Simulation summary

Compound  Symmetry  Functional  ΔH$_{mix}$ relative to AlGaZnO$_{4}$ (Imma) and AlGaMgO$_{4}$ (Imma) [meV/atom]
ordered AlGaMg$_{0.5}$Zn$_{0.5}$O$_{4}$  Imm2, orthorhombic  r2SCAN  -1.409